Computed values

With PBEsol+DMFT, we obtain for Cs2LaRuO6 [#225] a highest long-lived on-site d-electron moment in the paramagnetic (PM) phase of 0.511 Bohr magnetons, a maximum equal-time d-shell moment of 1.762 Bohr magnetons and a quasiparticle mass enhancement 1/Z of 1.262.
Calculations on C14H22CuN4 [#2] with rVV10 (remark: doubtful) yield an orientationally averaged effective hole mass (harmonic average) of 6.714 m₀.